Simulation summary

[r2SCAN on HSE06 geometries] wurtzite aluminum nitride (P63mc), vacancy-Zn pair (V_N–Zn_Al), charge -1, spin 1/2, about Cs symmetry: combined contribution of all aluminum atoms to the net spin magnetisation = 0.62 electrons, combined contribution of all nitrogen atoms to the net spin magnetisation = 0.29 electrons, combined contribution of all zinc atoms to the net spin magnetisation = 0.08 electrons
[DFT-HSE06] α-Al2O3 (R-3c), Y on Al's site next to interstitial O, charge +2, spin 1, about C1 symmetry: combined contribution of all aluminum atoms to the net spin magnetisation = -0.01 electrons, combined contribution of all oxygen atoms to the net spin magnetisation = 2.01 electrons, combined contribution of all yttrium atoms to the net spin magnetisation = 0.00 electrons